formula  space group  expt.  functional  remark  formation energy per atom [eV per atom]
orthorhombic Zr₂Ru₃NiGe₃  Amm2, #38  -  HSE06 hybrid DFT  -  -0.6
triclinic Li₅CuO₄  P-1, #2  -  HSE06 hybrid DFT  -  -1.6
monoclinic Sc₆Se₂TeS₃  C2, #5  -  PET-OMAD-S (machine-learned potential)  -  -1.8
orthorhombic MgCd₂SSe₂  Imm2, #44  -  vdW-DF  doubtful: it includes the strain energy of another functional's geometry  -1.0
trigonal Rb₂KTa₃O₉  P3m1, #156  -  AM05  -  -2.7
monoclinic Mg₄CuGa  C2/c, #15  -  r2SCAN meta-GGA  -  -0.1
tetragonal BaMg₂AuAg  I4mm, #107  -  PBEsol+D3(BJ)  doubtful: it includes the strain energy of another functional's geometry  -0.4
orthorhombic CrIn₂Se₄  Imma, #74  -  HSE06 hybrid DFT  doubtful: it includes the strain energy of another functional's geometry  -0.6
BaAg3Sb2  C2/m  -  DFT-LDA  doubtful: it includes the strain energy of another functional's geometry  -0.4
monoclinic Rb₂Li₂PbO₄  C2/m, #12  -  DFT-LDA  doubtful: it includes the strain energy of another functional's geometry  -1.8
eta-AuSn₄  Ccce, #68  AuSn4 (η, Aea2): formation enthalpy -38.7 kJ/mol, or -0.0802 eV/atom (273 K)  vdW-DF-C09  doubtful: it includes the strain energy of another functional's geometry  -0.1
tetragonal ordered Zn₀.₂₅Cd₀.₅Hg₀.₂₅Te  P-42m, #111  -  vdW-DF-C09  doubtful: it includes the strain energy of another functional's geometry  -0.2
orthorhombic ordered Ba₀.₅Sr₀.₅InP  Imma, #74  -  PET-MAD-S 1.6 (machine-learned potential)  -  -0.8
monoclinic HfTi₃CrN₄  Cm, #8  -  r2SCAN meta-GGA  -  -1.6
tetragonal Ba₂LiAg₃Ge₄  P-4m2, #115  -  DFT (PBEsol)  -  -0.3
HfPdAu2  Pmmn  -  PET-OMat-S (machine-learned potential)  -  -0.6
tetragonal Ti₂Pd₂Ag  P4/mbm, #127  -  r2SCAN meta-GGA  -  -0.4
Ti9Zn3CN2  P-3m1  -  r2SCAN meta-GGA  -  -0.9
monoclinic LaScZn₈Ga₄  C2/m, #12  -  DFT (PBEsol)  -  -0.3
AuGa5Te8  P-42m  -  DFT-LDA  doubtful: it includes the strain energy of another functional's geometry  -0.2
monoclinic PbCdOCl₂  P2₁/c, #14  -  DFT (PBEsol)  -  -1.2
rhombohedral NbSeTe  R3m, #160  -  HSE06+D3(BJ)  doubtful: it includes the strain energy of another functional's geometry  -0.7
monoclinic ordered CdSiP₀.₅As₁.₅  C2, #5  -  r2SCAN meta-GGA  -  -0.2
monoclinic Ta₂W₄Mo  Cm, #8  -  r2SCAN+SOC  doubtful: it includes the strain energy of another functional's geometry  -0.1